With BEEF-vdW, we obtain for the (001) surface of Fe2Pt2Ni3 [I4/mmm] (12.4 Å film) a workfunction of 4.7 eV.
Calculations on the (110) monoclinic Ba4PtAg2 surface [C2/m, monoclinic] (9.0 Å film) with HSE12s yield a workfunction of 2.4 eV.
With r2SCAN+rVV10, we obtain for the (110) cubic ReSeTe surface [F-43m, cubic] (9.0 Å film) a workfunction of 5.0 eV.
With HSE06, we obtain for the (101) tetragonal LaGa6 surface [P4/nbm, tetragonal] (4.7 Å film) a workfunction of 3.4 eV.
Calculations on the (11-20) surface of HfZrCu6 [R-3] (11.1 Å film) with r2SCAN+D3(BJ)-ATM yield a workfunction of 4.8 eV.
With PBEsol, we obtain for the (101) surface of RhCo2Ni2Al5 [P4/mmm] (8.4 Å film) a workfunction of 4.2 eV.
With LDA, we obtain for the (001) orthorhombic Mg4YAg surface [Pmma, orthorhombic] (7.6 Å film) a workfunction of 2.9 eV.
Calculations on the (110) body-centered tetragonal Ga surface (6.0 Å film) with PBEsol+D3 yield a workfunction of 4.5 eV. In the lab, Ga (Cmce) shows a work function of 4.1 eV.